Computed values

Crystal; Symmetry; Functional; Result
In3Tl2KBr6; #12; r2SCAN+rVV10; "electron mass parallel to the c-axis 0.40 mₑ; conduction-band effective mass along the bc-plane normal 0.50 mₑ; electron mass parallel to the b-axis 0.60 mₑ"
Ga3Ru2La2; #2; r2SCAN; "elastic tensor component C11 159 GPa; elastic tensor component C12 79.0 GPa; elastic tensor component C13 89.7 GPa; elastic tensor component C22 142 GPa; elastic tensor component C23 63.1 GPa; elastic tensor component C33 137 GPa"